Computed values

C diffusion along the Σ9 (114)[1-10] symmetric tilt grain boundary in bcc W was studied in DFT (PBEsol) (remark: the same calculation in r2SCAN missed its lab check), where its segregation energy from its most stable site in bulk W (negative if bound) equals -3.18 eV.